Mg2Pd4Cu3 (space group C2/m); DFT (r2SCAN); ħω_p (intraband, unscreened) 5.82 eV; lowest bare plasma energy over all polarisations 5.21 eV; plasmonic quality factor −ε1/ε2 at 633 nm 0.55; solar-weighted absorptance of an optically thick sample 32 %; T_vis of a 10 nm film 31 %; hyperbolic bandwidth 0.00 eV
tetragonal Ca-Cu-In compound CaCu₅In (space group I-4m2); DFT (r2SCAN); ħω_p (intraband, unscreened) 4.89 eV; lowest bare plasma energy over all polarisations 4.47 eV; first (lowest) plasmon energy 11.91 eV; plasmonic quality factor −ε1/ε2 at 633 nm 1.5; solar-weighted absorptance of an optically thick sample 27 %; T_vis of a 10 nm film 41 %
tetragonal Ba-In-Al compound BaIn₂Al₂ (space group P4/nmm); DFT (r2SCAN); ħω_p (intraband, unscreened) 3.89 eV; lowest bare plasma energy over all polarisations 1.87 eV; first (lowest) plasmon energy 11.16 eV; solar-weighted absorptance of an optically thick sample 39 %; T_vis of a 10 nm film 14 %; hyperbolic bandwidth 0.00 eV
hexagonal Ce-Au-In compound CeAuIn (space group P-62m); DFT (r2SCAN); ħω_p (intraband, unscreened) 2.60 eV; lowest bare plasma energy over all polarisations 1.96 eV; first (lowest) plasmon energy 12.33 eV; plasmonic quality factor −ε1/ε2 at 633 nm 0.19; solar-weighted absorptance of an optically thick sample 44 %; T_vis of a 10 nm film 26 %
tetragonal strontium iridium platinum silicide (Sr₂Ir₃PtSi₄) (space group P-4m2); DFT (r2SCAN); ħω_p (intraband, unscreened) 3.91 eV; lowest bare plasma energy over all polarisations 2.19 eV; first (lowest) plasmon energy 16.99 eV; plasmonic quality factor −ε1/ε2 at 633 nm 0.80; solar-weighted absorptance of an optically thick sample 38 %; T_vis of a 10 nm film 40 %
tetragonal Y-Mg compound Y₂Mg₃ (space group P4/mmm); DFT (r2SCAN); ħω_p (intraband, unscreened) 2.55 eV; lowest bare plasma energy over all polarisations 1.99 eV; first (lowest) plasmon energy 11.48 eV; plasmonic quality factor −ε1/ε2 at 633 nm 0.51; solar-weighted absorptance of an optically thick sample 36 %; T_vis of a 10 nm film 29 %
monoclinic Ca-Au-Zn compound CaAu₈Zn₂ (space group C2/m); DFT (r2SCAN); ħω_p (intraband, unscreened) 5.36 eV; lowest bare plasma energy over all polarisations 4.61 eV; plasmonic quality factor −ε1/ε2 at 633 nm 0.87; solar-weighted absorptance of an optically thick sample 28 %; T_vis of a 10 nm film 25 %; hyperbolic bandwidth 0.00 eV
tetragonal chromium nickel germanide (Cr₂Ni₉Ge) (space group P4/mmm); DFT (r2SCAN); ħω_p (intraband, unscreened) 3.02 eV; lowest bare plasma energy over all polarisations 2.48 eV; first (lowest) plasmon energy 12.96 eV; plasmonic quality factor −ε1/ε2 at 633 nm 0.34; solar-weighted absorptance of an optically thick sample 34 %; T_vis of a 10 nm film 16 %
tetragonal zirconium indium carbide (Zr₆In₂C) (space group P4/mmm); DFT (r2SCAN); ħω_p (intraband, unscreened) 2.81 eV; first (lowest) plasmon energy 15.98 eV; solar-weighted absorptance of an optically thick sample 46 %; T_vis of a 10 nm film 21 %; hyperbolic bandwidth 0.00 eV; absorptive part ε2 of the interband dielectric function averaged from 800 to 2500 nm 31
YInGa2 (space group P4/mmm); DFT (r2SCAN); ħω_p (intraband, unscreened) 6.53 eV; lowest bare plasma energy over all polarisations 6.20 eV; first (lowest) plasmon energy 13.44 eV; plasmonic quality factor −ε1/ε2 at 633 nm 0.51; solar-weighted absorptance of an optically thick sample 28 %; T_vis of a 10 nm film 15 %
tetragonal lanthanum scandium rhodium phosphide (La₂ScRh₄P₃) (space group P-4m2); DFT (r2SCAN); ħω_p (intraband, unscreened) 2.12 eV; lowest bare plasma energy over all polarisations 1.66 eV; first (lowest) plasmon energy 15.44 eV; solar-weighted absorptance of an optically thick sample 52 %; T_vis of a 10 nm film 28 %; hyperbolic bandwidth 0.00 eV
orthorhombic Ca-Pt-Au compound Ca₃PtAu₂ (space group Cmmm); DFT (r2SCAN); ħω_p (intraband, unscreened) 5.93 eV; lowest bare plasma energy over all polarisations 5.87 eV; first (lowest) plasmon energy 10.83 eV; plasmonic quality factor −ε1/ε2 at 633 nm 0.41; solar-weighted absorptance of an optically thick sample 35 %; T_vis of a 10 nm film 35 %
perovskite-type TmRh₃B; DFT (r2SCAN); ħω_p (intraband, unscreened) 3.66 eV; first (lowest) plasmon energy 13.69 eV; solar-weighted absorptance of an optically thick sample 48 %; T_vis of a 10 nm film 16 %; absorptive part ε2 of the interband dielectric function averaged from 800 to 2500 nm 15
monoclinic lanthanum gallium germanide (La₂GaGe₂) (space group C2/m); DFT (r2SCAN); ħω_p (intraband, unscreened) 1.92 eV; lowest bare plasma energy over all polarisations 1.73 eV; first (lowest) plasmon energy 13.31 eV; solar-weighted absorptance of an optically thick sample 50 %; T_vis of a 10 nm film 23 %; hyperbolic bandwidth 0.00 eV
Zr3Ir2PdZn3 (space group P-62m); DFT (r2SCAN); ħω_p (intraband, unscreened) 3.90 eV; lowest bare plasma energy over all polarisations 3.22 eV; first (lowest) plasmon energy 13.85 eV; solar-weighted absorptance of an optically thick sample 40 %; T_vis of a 10 nm film 22 %; hyperbolic bandwidth 0.00 eV
orthorhombic Ca-In compound CaIn₂ (space group Imma); DFT (r2SCAN); ħω_p (intraband, unscreened) 3.82 eV; lowest bare plasma energy over all polarisations 3.03 eV; first (lowest) plasmon energy 11.39 eV; solar-weighted absorptance of an optically thick sample 40 %; T_vis of a 10 nm film 16 %; hyperbolic bandwidth 0.00 eV